| Crystal | Space group | Functional | Optical reflectivity R at 450 nm [%] | Optical reflectivity R at 550 nm [%] | Optical reflectivity R at 633 nm [%] | Optical reflectivity R at 650 nm [%] |
|---|---|---|---|---|---|---|
| Cu<sub>6</sub>Zn<sub>8</sub>Si | R-3, #148 | r2SCAN meta-GGA | 56 | 66 | 71 | 72 |
| SrSn | Cmcm | r2SCAN meta-GGA | 46 | 44 | 45 | 43 |
| Sc<sub>6</sub>Ir<sub>7</sub>Ga<sub>16</sub> | Fm-3m, #225 | r2SCAN meta-GGA | 44 | 52 | 51 | 51 |
| La<sub>2</sub>InSn<sub>9</sub> | P4/mmm, #123 | r2SCAN meta-GGA | 74 | 78 | 78 | 78 |
| Ca3Pt3In | Cmcm | r2SCAN meta-GGA | 41 | 46 | 51 | 52 |
| CaPd<sub>5</sub> | P6/mmm, #191 | r2SCAN meta-GGA | 57 | 63 | 66 | 67 |
| CrMnNi<sub>2</sub> | I-4m2, #119 | r2SCAN meta-GGA | 61 | 57 | 58 | 58 |
| MgCu<sub>2</sub>Ga | Fm-3m, #225 | r2SCAN meta-GGA | 65 | 58 | 44 | 39 |
| CaNi<sub>4</sub>In<sub>6</sub> | I-42m, #121 | r2SCAN meta-GGA | 58 | 57 | 56 | 56 |
| V<sub>2</sub>Ir<sub>3</sub>Pt | Cmmm, #65 | r2SCAN meta-GGA | 68 | 65 | 65 | 65 |
| Sn<sub>6</sub>As<sub>2</sub>TeSe<sub>3</sub> | C2/m, #12 | r2SCAN+rVV10 | 67 | 71 | 71 | 70 |
| Sc<sub>2</sub>RhGa<sub>3</sub> | Fmmm, #69 | r2SCAN meta-GGA | 49 | 54 | 55 | 56 |
| Y<sub>2</sub>Pd<sub>2</sub>Zn<sub>15</sub> | R-3m, #166 | r2SCAN meta-GGA | 56 | 54 | 62 | 64 |
| LaAu4Zn2Al | R-3m | r2SCAN meta-GGA | 63 | 69 | 65 | 65 |
| Mg<sub>4</sub>Au<sub>3</sub>Sn | R-3m, #166 | r2SCAN meta-GGA | 82 | 87 | 88 | 88 |
| La<sub>3</sub>Au<sub>2</sub>N | C2/c, #15 | r2SCAN meta-GGA | 30 | 36 | 44 | 45 |
| BaSrAu<sub>3</sub> | Cmcm, #63 | r2SCAN meta-GGA | 40 | 44 | 47 | 48 |
| ZrMnCo2Ir2Al2 | No. 115 | r2SCAN meta-GGA | 48 | 51 | 48 | 48 |
| Ca<sub>4</sub>Au<sub>3</sub>In | Pmmm, #47 | r2SCAN meta-GGA | 38 | 58 | 75 | 77 |
| RhIn<sub>2</sub>Sn | Cmcm, #63 | r2SCAN meta-GGA | 58 | 62 | 60 | 60 |
| SrRh<sub>2</sub>Ge | Cmcm, #63 | r2SCAN meta-GGA | 44 | 47 | 50 | 51 |
| Zr<sub>3</sub>N<sub>2</sub> | R-3c, #167 | r2SCAN meta-GGA | 41 | 39 | 45 | 47 |
| DyNiZn | P-62m, #189 | r2SCAN meta-GGA | 56 | 53 | 57 | 57 |
| MnFeCoGe | F-43m, #216 | r2SCAN meta-GGA | 57 | 46 | 45 | 45 |